First-principles data

We ran r²SCAN+rVV10 on Cu2HgSnTe2Se2 (C2) and found that its volume is 26.9 Å³ per atom.

We ran r²SCAN+rVV10 on As1 Co1 Te1 (#198) and found that its volume is 17.7 Å³ per atom.